Computed values

r²SCAN predicts that Pt$_2$Bi$_3$Sb (P2$_1$) has a compression modulus of 97 GPa.
r2SCAN+rVV10 gives LiSnAs (P6$_3$mc) a compression modulus of 32 GPa.
r²SCAN predicts that Sc4ZrN4 (C2/m) has a compression modulus of 177 GPa.
r2SCAN+U gives Gd$_2$ZnTiO$_6$ (P2$_1$/c) a compression modulus of 182 GPa.